{"formula": "*CHC(O)CHCC → *CCCHC(C)O + *H over Rh(100)", "xc": "optB88-vdW//rev-vdW-DF2", "remark": "the same calculation in rev-vdW-DF2 missed its lab check", "activation barrier from the adsorbed reactant [eV]": 0.76}
{"formula": "amorphous oxide with a metal composition of In:Ga:Zn = 2:1:1", "case": "In atom (neighbours O at 2.12, 2.15, 2.19, 2.21 and 2.38 Å; nearest metal In at 3.13 Å; 2.16 Å from the defect) at an O vacancy holding one H (charge 0; as H on metal; the missing O was bonded to 2 In and 1 Ga; nearest metals In at 1.7 Å, Ga at 2.0 Å, In at 2.2 Å, Zn at 3.8 Å and In at 3.9 Å)", "xc": "LAK on r²SCAN geometries", "remark": "not checked against measurements; a learned potential made the glass; it may ionize in a larger cell; the isotropic part lacks core polarization; this form is never the stable one in HSE06", "isotropic ¹¹⁵In hyperfine coupling [MHz]": 1848, "principal ¹¹⁵In hyperfine value (smallest in size) [MHz]": 1790, "principal ¹¹⁵In hyperfine value (middle in size) [MHz]": 1791, "principal ¹¹⁵In hyperfine value (largest in size) [MHz]": 1963}
{"formula": "complexation reaction [Mn(H2O)6]³⁺ + C2H6O7P2²⁻ = [Mn(C2H6O7P2)(H2O)4]⁺ + 2 H2O in water", "case": "ligand, in any protonation state: 1-hydroxyethane-1,1-diphosphonate", "xc": "PBE0-D3(BJ)/SMD//B3LYP-D4 with 12 explicit outer waters", "remark": "the same calculation in ωB97M-V/SMD missed its lab check; the method's mean absolute error on like measurements is 3.3 log units", "log10 of the binding constant at 25 °C": 12.3}
{"formula": "4H-SiC(000-1), with one H on each top C atom", "case": "etch step (*Si)3CH + F(g) → (*Si)3C• + HF(g) (F• taking H), 0.98 nm² cell", "xc": "HSE06-D3(BJ)//r²SCAN+rVV10 with a ωB97M-V cluster correction", "remark": "r2SCAN+rVV10 missed its lab check on barriers; no saddle was found; on the hexagonally stacked one of this polytype's two terraces; semilocal DFT tends to lower or remove radicals' barriers; the barrier from the intact adsorbed state is unknown", "overall barrier (largest rise from any state to a later one, desorption included) [eV]": 0.37}
{"formula": "zinc-blende GaP", "sg": "F-43m", "case": "N on P's site next to a vacancy of Ga, charge -2, spin 1/2, about C1 symmetry, nucleus: P with 3 Ga at 2.33 to 2.37 Å, 3.44 Å from the atom with the most spin", "xc": "PBEsol on HSE06 geometries", "remark": "the isotropic part lacks core polarization; in a test radical the isotropic part was over 25% off the all-electron value", "isotropic ³¹P hyperfine coupling a [MHz]": 375, "axial ³¹P hyperfine coupling b (A∥ = a + 2b) [MHz]": 77.1}
{"formula": "the transition state in the aqueous oxidation of the Si-H bond of SiH-H on an edge of a ten-atom cage cut from silicon and capped with H, as on a (100) face (a cluster model of silicon) by peracetic acid with HF", "case": "3 further explicit waters, etchant at 1 mol/L, its parts already together, one-step oxidation; at this point: Si-O forms, H-O forms, Si-H breaks, O-O breaks and 4 H transfers", "xc": "B3LYP-D4/C-PCM", "Si-H distance (bond to the leaving group) [Å]": 1.564, "magnitude of the imaginary frequency [cm-1]": 588, "Si-O distance (forming bond) [Å]": 1.825, "angle between the forming bond and the bond to the leaving group [degrees]": 62}
{"formula": "*Al(C2H5)3I + *Cu → *Al(C2H5)2I + *Cu(C2H5) on CuAl2(101) (θ phase, Al/Cu-terminated)", "xc": "r²SCAN+rVV10//rev-vdW-DF2", "remark": "the same calculation in rev-vdW-DF2 missed its lab check; a lower path, on which other bonds change too, may exist; only an estimate, as no saddle converged", "activation barrier from the separately adsorbed reactants [eV]": 0.54}
{"formula": "AlN", "case": "Fe(Al), charge 0, spin 5/2, about C3v symmetry, nucleus: Al with 4 N at 1.88 to 1.90 Å, 3.12 Å from the atom with the most spin, mean of 9 alike", "xc": "DFT-HSE06", "remark": "the isotropic part lacks core polarization", "principal ²⁷Al hyperfine value (smallest in size) [MHz]": 1.91, "principal ²⁷Al hyperfine value (middle in size) [MHz]": 2.27, "principal ²⁷Al hyperfine value (largest in size) [MHz]": 4.21}
{"formula": "amorphous oxide with a metal composition of In:Ga:Zn = 1:3:2", "case": "Zn atom (bonded to 3 O; 3.19 Å from the defect) at an O vacancy (charge 0; the missing O was bonded to 2 In, 1 Ga and 1 Zn; nearest metals In at 1.8 Å, Zn at 1.9 Å, In at 2.3 Å, Zn at 3.2 Å and Ga at 3.2 Å)", "xc": "LAK on r²SCAN geometries", "remark": "such values missed their lab check; a learned potential made the glass; includes a lasting rearrangement of the glass; the sign means little, as η is near 1", "quadrupole coupling C_Q of ⁶⁷Zn [MHz]": 48.3}
{"formula": "aqueous-phase [Cu(C4H4O4)(H2O)]−", "case": "distorted T-shaped, singlet, ligand bound by 2 carboxyl O; ligand, in any protonation state: succinate", "xc": "ωB97M-V/SMD//B3LYP-D4 with no outer waters", "intrinsic atomic orbital charge on Cu [e]": 0.73, "intrinsic atomic orbital charge on the succinate ligand [e]": -1.82, "intrinsic atomic orbital charge on the water ligand [e]": 0.09, "intrinsic atomic orbital charge on the most positive H [e]": 0.439}
{"formula": "ZrB2", "sg": "P6/mmm", "case": "Sn(i) migration", "xc": "DFT-r2SCAN", "Bader charge of Sn (at the transition state) [e]": -0.06, "magnetic moment of Sn (at the transition state) [μB]": 0, "relaxation volume (at the transition state) [Å³]": 36.0, "shortest Sn-B distance (at the transition state) [Å]": 2.34, "shortest Sn-Zr distance (at the transition state) [Å]": 2.61}
{"formula": "single V atom on freestanding 1T-TiS2 monolayer with one S vacancy in the top S layer", "case": "relaxed adsorption geometry, approach from above, periodic sheet of 47 atoms", "xc": "r²SCAN+rVV10", "work function (on the atom's side) [eV]": 5.22}